Simulation summary

Ge-doped GaN (P63mc, 1.39% of N sites substituted, 6.1×10²⁰ cm⁻³), neutral dopants in a periodic supercell, undoped r2SCAN lattice parameters, without SOC / TASK on r²SCAN geometries (remark: not checked against measurements) / calculated mean energy of the minority-spin Ge p level in the gap (above the valence band edge) 1.13 eV / calculated bottom of the minority-spin Ge p level in the gap (above the valence band edge) 0.90 eV / calculated top of the minority-spin Ge p level in the gap (above the valence band edge) 1.30 eV / filling of the minority-spin Ge p level in the gap 67 % / share on Ge of the minority-spin Ge p level in the gap 30 %
bare W(110) slab, reaction [Cl]* + Hf(NMe2)4 → NMe2* + [Cl]Hf(NMe2)3 (Hf(NMe2)4 = tetrakis(dimethylamido)hafnium) at a full inhibitor layer of trichloro(propyl)silane (bound by Si(nPr)Cl3 → SiC3H7* + 3 Cl*; 1.3 per nm²), 1.48 nm² supercell, gas pressure 10 Pa / transition-state theory on rev-vdW-DF2//r²SCAN+rVV10 (remark: not checked against measurements; from a constrained structure, not a true saddle; with estimated vibrations) / Arrhenius activation energy of the reaction from the adsorbed state at 250 °C 0.61 eV / log10 of the first-order rate constant for reaction of the adsorbed species, in s⁻¹, at 250 °C 7.2 / log10 of the probability of reaction per gas-surface collision at 250 °C -4.5
oxygen vacancy near the a-HfO2/a-InGaZnO4 interface, 2.6 Å into the amorphous InGaZnO4 from interface 2, total charge 0, reaction: the O vacancy + H2 → 2 H on its cations / r²SCAN+rVV10 + transition-state theory with a kT/h prefactor (remark: one path at one site in one model; not checked against measurements) / log10 of the forward rate constant (s⁻¹) from the ZPE-corrected barrier at 125 °C 8.0 / log10 of the forward rate constant (s⁻¹) from the ZPE-corrected barrier at 400 °C 10.2 / log10(k_rev/s⁻¹) with zero-point energy correction at 125 °C 0.0 / log10(k_rev/s⁻¹) with zero-point energy correction at 400 °C 5.5
AlMeCl2 adsorbed on TiN(111), with a full layer of NH in the places of the next N, adsorbed without dissociation, 1.08/nm² / r²SCAN+rVV10 (remark: an idealized termination) / shortest Al(adsorbate)-N(surface) bond length 1.93 Å / shortest donor-H-to-acceptor distance in N-H···Cl hydrogen bonds from the surface 2.34 Å / largest-magnitude change in Al-Cl bond length on adsorption (signed) 0.113 Å / largest-magnitude change in Al-C bond length on adsorption (signed) 0.039 Å / largest-magnitude change in C-H bond length on adsorption (signed) 0.006 Å
3-layer stack of BN in Ab Bc Ab stacking, stacking written from the bottom layer up, anion sites capitalized, field-effect doping with two symmetric gates, 300 K electronic temperature, no relaxation upon doping / rev-vdW-DF2 (remark: not checked against measurements; rough if the carriers fill a light pocket) / Fermi level relative to the valence band maximum at a hole density of 3×10¹³ cm⁻² -7 meV / Fermi level relative to the valence band maximum at a hole density of 1×10¹³ cm⁻² 29 meV / Fermi level relative to the valence band maximum at a hole density of 0.3×10¹³ cm⁻² 63 meV
CH3-capped (101) facet of SiO2 in the α-cristobalite phase with 4.9 Si–CH3 bonds per nm², surface Si atom (bonded to 3 O and C; 2.2 Å below the surface's top heavy atom; one of 4 alike) / PBEsol ΔSCF on r²SCAN+rVV10 geometries (remark: its lab check passed, but had no case like this) / Si 2p3/2 CEBE (vs. vacuum, calibrated to one measured line) 106.84 eV / Si 2p3/2 binding energy shift relative to the substrate peak -0.37 eV
bare Cu(111) slab, reaction [C2H5O]* + Hf(MeCp)2Me(OMe) → Me* + [C2H5O]Hf(MeCp)2(OMe) (Hf(MeCp)2Me(OMe) = methoxo(methyl)bis(methylcyclopentadienyl)hafnium) at a full inhibitor layer of ethanol (bound by EtOH → C2H5O* + ½ H2; 4.7 per nm²), less one molecule per cell,, 1.48 nm² surface unit cell / rev-vdW-DF2//r²SCAN+rVV10 (remark: not checked against measurements; a higher saddle may lie on the way; an unconfirmed saddle) / apparent barrier (transition state vs. separated reactants) 0.41 eV / barrier height measured from the adsorbed state 1.19 eV
amorphous Ga-Zn-O with Ga:Zn = 1:1, Ga atom (bonded to 4 O; 2.46 Å from the defect) at interstitial H (charge -1; as H on metal; nearest metals Zn at 1.7 Å, Zn at 1.8 Å, Ga at 2.5 Å, Zn at 3.1 Å and Ga at 3.3 Å) / LAK on r²SCAN geometries (remark: such values missed their lab check; a learned potential made the glass; usually not the lowest form at this charge) / ⁷¹Ga quadrupole coupling constant (C_Q) 11.4 MHz
gas-phase dissociative electron attachment e⁻ + SeH(iPr) → SeH⁻ + iPr / B2GP-PLYP-D3(BJ)//ωB97X-D3(BJ) (remark: not checked against measurements) / reaction threshold energy from thermochemistry at 0 K 0.46 eV
isolated slab with 5 metal-atom layers built from bulk P42/nmc ZrO2 in the (101) orientation, indexed with a = 3.6 Å, b = 3.6 Å, c = 5.2 Å, O adatoms in a peroxo configuration, 4 per 45 Å² cell on each face / one-shot HSE06 on r²SCAN+rVV10 orbitals and geometries (remark: not checked against measurements; the k-mesh can miss a band edge) / χ (from bulk CBM, face with higher E_vac) 2.96 eV / electron affinity from the bulk CBM at the surface with the lower vacuum level 2.81 eV
free pair of neutral rubidium and niobium atoms, most stable electronic state found, E = 0 for the dissociated atoms / scalar-relativistic r²SCAN (remark: not checked against measurements) / pair potential V(r) at r = 2.2 Å 1.351 eV / pair potential V(r) at r = 2.4 Å 0.213 eV / pair potential V(r) at r = 2.6 Å -0.331 eV / pair potential V(r) at r = 2.8 Å -0.586 eV
SiH2(NHtBu)2 adsorbed on bare CoSi2(111), ending in a Si-Co-Si trilayer, adsorbed without dissociation, 0.91/nm² / vdW-DF2 (remark: not checked against measurements; at best metastable, as a reacted form is lower in r2SCAN+rVV10) / adsorption energy (negative if bound) -0.71 eV